DFT results

At the r²SCAN molecular dynamics level, the recoil ejection of GeCl from the surface of Si0.5Ge0.5(100)-(2×1), with one Cl on each dimer atom (kick 50° from the outward normal at a random open azimuth to the group GeCl as a whole, which has 2 Ge-Ge and 1 Ge-Si bonds to the surface and whose Ge lies 2.05 Å below the highest atom, 1.22 nm² cell at 0 K, one trajectory after a recoil of 8.153 eV) shows a greatest force pulling the GeCl back of 2.49 eV/Å, a rise of the GeCl at the greatest force of 0.790 Å, an angle of its flight from the normal (as the GeCl comes clear) of 64 degrees, a kinetic energy of its lateral motion (as the GeCl comes clear) of 1.50 eV, a kinetic energy of its rotation and vibration (as the GeCl comes clear) of 0.06 eV and a kinetic energy of the slab (as the GeCl comes clear) of 0.93 eV.